DFT results

Q: What does PBEsol give for tetragonal Ca2HfTiO6 [P4/mbm, tetragonal]?
A: The E_f is -3.3 eV per atom.

Task: estimate the r²SCAN result for tetragonal CsMg4N2As [P4/mmm, tetragonal].
Answer: E_f -0.6 eV per atom

Q: What does GAM give for BiInO3 [Pnma]?
A: The E_f is -1.2 eV per atom.

Q: What does rSCAN give for hexagonal Hf2CTe [P63/mmc, hexagonal]?
A: The E_f is -1.0 eV per atom.

Task: estimate the r2SCAN+rVV10 result for SnSTe [R-3m] (remark: doubtful: it includes the strain energy of another functional's geometry).
Answer: E_f -0.2 eV per atom

Q: What does MACE-MPA-0 (machine-learned potential) give for monoclinic SiGeS4 [C2, monoclinic]?
A: The E_f is -0.5 eV per atom.

Task: estimate the RPA@r2SCAN result for cubic TiRhCu4 [F-43m, cubic].
Answer: E_f -0.2 eV per atom

Q: What does r²SCAN give for tetragonal Be4CdTe5 [I-4m2, tetragonal]?
A: The E_f is -0.4 eV per atom.